PET-OMat-S (machine-learned potential) gives Ga incorporated on the Cd sublattice in beryllium cadmium selenide (BeCd3Se4) (P-43m, No. 215) (substituted fraction x = 1/12) a substitution energy of 0.63 eV.
BEEF-vdW gives a (0001)-oriented slab of MoPt3Pd3 intermetallic (thickness t ≈ 9 Å (ordered-cell indices), Au substitution at the outermost Pd sites) a mean density of states in a window of roughly ±0.2 eV centred on E_F of 0.847 states/eV per atom.
r²SCAN gives La5IrGa2 intermetallic (Pbam, No. 55) a cell parameter a of 8.125 Å, a lattice constant b of 12.28 Å, a unit-cell parameter c of 4.782 Å, a calculated density of 7.142 g/cc, a mean NN distance of 2.982 Å and a separation of the closest pair of atoms of 2.763 Å.
MS0 predicts that W substituting for Cu in 3R beta-CuCNS (R3m) (1 in 8) (remark: doubtful: it includes the strain energy of another functional's geometry) has a substitution energy of 4.77 eV.
HSE06 predicts that Cs4H3Br (Pmmm) has a cell parameter a of 4.694 Å, a lattice constant b of 6.885 Å, a unit-cell parameter c of 9.545 Å, a calculated density of 3.308 g/cc, a mean NN distance of 3.264 Å and an avg. distance from H to its 6 NNs of 3.336 Å.
r2SCAN+rVV10 predicts that IrI3 (C2/m) (remark: doubtful) has an electron band mass of 1.32 m_0.
r²SCAN predicts that the HfSeTe (0 0 1) surface (F-43m, No. 216) (slab thickness = 10.9 Å) has a mean NN distance of 2.679 Å, a slab thickness between the outermost nuclei of 8.899 Å and a separation of the closest pair of atoms of 2.551 Å.
HSE06 gives lutetium scandium carbide (LuSc3C3) (Cc, No. 9) a B_0 of 113 GPa.
HSE06 predicts that the (110) surface of Ti3Ru2Pt (P4/mmm) (8.8 Å film) (remark: doubtful: it includes the strain energy of another functional's geometry) has a surface formation energy of 2.03 J/m2.
PBEsol gives Ti4SiN3 (P63/mmc, No. 194) a mean density of states in a window of roughly ±0.4 eV centred on E_F of 0.462 states/eV per atom.
r²SCAN predicts that the (010) surface of Ga3Al2P2Sb3 (Cm) (4.1 Å film) has a valence band maximum below the vacuum level of 5.41 eV.
MACE-MPA-0 (machine-learned potential) gives GaSiO3 (P-31m, No. 162) a B_0 of 120 GPa.
r²SCAN gives Ca incorporated on the Sr sublattice in strontium tantalum oxide (Sr6TaO8) (Fm-3m, No. 225) (substituted fraction x = 1/12) a substitution energy of -0.14 eV.
HSE12 predicts that the (0001) face of Au2Cu3 intermetallic (R-3m, No. 166) (slab thickness = 14.3 Å) has a mean density of states in a window of roughly ±0.2 eV centred on E_F of 0.232 states/eV per atom.
r2SCAN+D3(BJ)-ATM+SOC gives the (1 0 0) face of vanadium germanide (V5Ge) (Cmmm, No. 65) (slab thickness = 10.3 Å) a mean density of states in a window of roughly ±0.2 eV centred on E_F of 0.982 states/eV per atom.
HSE06 predicts that MgLa2O4 (Cmce) has a calculated minimum direct band gap of 4.855 eV.